Computed values

crystal, space group, system, functional, remark, average DOS within approximately ±0.2 eV of the Fermi level [states/eV per atom]
AuBi2As, -, "(11-20)-oriented film, thickness ≈ 10 Å, indices referred to the ordered cell, Cu substituted for the outermost Au", DFT (LDA), doubtful, 0.460
Hf2RuGe2, P4/mbm, -, DFT (r2SCAN), -, 0.289
YCu4P2(001) surface, "P4_2/mnm, #136", d_slab = 7.5 Å, hybrid DFT (HSE06), -, 0.204
Y2SiSe, "I4_1/amd, #141", -, r2SCAN+SOC, -, 0.140